Q: What does r²SCAN give for a Ga–Cu defect pair (Ga_As–Cu_Ga) in GaAs (minimum-energy configuration at every charge state)?
A: The relaxation volume (charge -2, Fermi level at the valence band top) is -0.7 Å³, the relaxation volume (charge -2, Fermi level at the conduction band bottom) is -36.2 Å³, the slope of the formation energy with tensile biaxial strain in the (001) plane (charge -2, Fermi level at the valence band top) is 4 meV/%, the slope of the formation energy with tensile strain under uniaxial stress along [110] (charge -2, Fermi level at the valence band top, minimum over orientations) is -43 meV/% and the slope of the formation energy with tensile strain under uniaxial stress along [110] (charge -2, Fermi level at the valence band top, maximum over orientations) is 47 meV/%.